double perovskite MgLa2GeO6, Zr_{La} center, site fraction 1/6 by r2SCAN+D3(BJ) => net spin moment of the cell 1 μB, largest spin moment on one atom 0.469 μB
LiSc2RuO6 (P21/c), Zr substituting for Sc, 1 in 8 by r2SCAN+D3(BJ) (remark: not the ground state) => net spin moment of the cell 11 μB, largest spin moment on one atom 1.726 μB
LaCrO3 (R-3c, No. 167), Co_{Cr} center, site fraction 1/8 by PBEsol => net spin moment of the cell 3 μB, largest spin moment on one atom 2.518 μB
AcMnOTe2 (C2/m, No. 12), Ar_{i} (q = 0) center, supercell of 30 atoms by sX-LDA (remark: not the ground state) => net spin moment of the cell 27.54 μB, largest spin moment on one atom 4.653 μB
GdInO3 (P6_3cm, No. 185), Ga_{In} center, site fraction 1/6 by PBEsol => net spin moment of the cell 42 μB, largest spin moment on one atom 6.863 μB
ferroelectric LiNbO3, Te_{Nb} center, dopant: Te, 12.5% by r²SCAN (remark: doubtful) => net spin moment of the cell 0.408 μB, largest spin moment on one atom 0.063 μB
AlSCl, Cl_{S} (q = 0) center in a sheet, supercell of 36 atoms by HSE06 (remark: doubtful) => net spin moment of the cell 1 μB
GeCu2O4 (C2/c, No. 15), S_{O} center, site fraction 1/16 by mBEEF => net spin moment of the cell 0.000 μB, largest spin moment on one atom 0.681 μB
CaMgGe (P4/nmm, No. 129), Sb_{Ge} center, site fraction 1/8 by LDA (remark: doubtful) => net spin moment of the cell 0.000 μB, largest spin moment on one atom 0.000 μB
ScInGa2N4 (R-3m, No. 166), V_{Sc} (q = 0) center, supercell of 32 atoms by r²SCAN => net spin moment of the cell 3.001 μB, largest spin moment on one atom 0.205 μB
Fe3GaSn2 (P6/mmm, No. 191), Ga_{Sn} (q = 0) center, supercell of 36 atoms by r2SCAN+rVV10 (remark: doubtful) => net spin moment of the cell 0.000 μB, largest spin moment on one atom 2.499 μB
B5N3P2 (Imm2, No. 44), V_{B} (q = 0) center (next to 3 N), supercell of 70 atoms by HLE17 => net spin moment of the cell 1.003 μB, largest spin moment on one atom 0.358 μB
InAlO2 (R-3m, No. 166), V_{In} (q = 0) center, supercell of 28 atoms by PBEsol (remark: doubtful) => net spin moment of the cell 0.159 μB, largest spin moment on one atom 0.008 μB
wolframite-type NiMoO4, Ti_{Mo} center, site fraction 1/8 by r2SCAN+rVV10 (remark: not the ground state) => net spin moment of the cell 14 μB, largest spin moment on one atom 1.601 μB
Y3Sc4N7 (Immm, No. 71), C_{N} center (site 3 of 4), site fraction 1/14 by LDA (remark: doubtful) => net spin moment of the cell 0.480 μB, largest spin moment on one atom 0.122 μB
In6PAs4Sb (P3m1), neutral In vacancy (site 2 of 6), 36-atom cell by GAM (remark: doubtful: the moment doesn't fit the electron count, so bands are partly filled on this k-mesh) => net spin moment of the cell 1.668 μB, largest spin moment on one atom 0.231 μB